r2SCAN meta-GGA predicts that GaAlSb2 [Pmm2] has a theoretical density of 4.84 g/cc, a decomposition energy ΔE_d (compound minus competing phases) of 1 meV per atom and an atomization energy per atom of 3.12 eV per atom. r2SCAN meta-GGA gives the (101) surface of Li8Ag32IF39 [P4] a surface formation energy of 0.42 J/m^2. r2SCAN meta-GGA predicts that the CaInN (10-10) surface [P63mc] (another termination) (remark: may be polar) has a surface formation energy of 1.16 J/m^2. r2SCAN meta-GGA predicts that Mg3Si8O19 [C2/c] has an E_f of -3.01 eV per atom.